First-principles data

| formula | symmetry | case | theory | ρ_calc [g/cm^3] | mean distance to the closest neighbouring atom [Å] |
|---|---|---|---|---|---|
| Cd4MnS4Se | I-4 | spins alternating (101) planes | r2SCAN | 4.667 | 2.496 |